{"compound": "Fe3B (010) surface", "space_group": "No. 62", "system": "16.3 Å thick film", "method": "HSE06", "average DOS within approximately ±0.2 eV of the Fermi level [states/eV per atom]": 0.234, "electron spin polarization in an energy window around E_F [%]": -13.73, "largest local spin magnetic moment μ_spin [μ_B]": 2.990}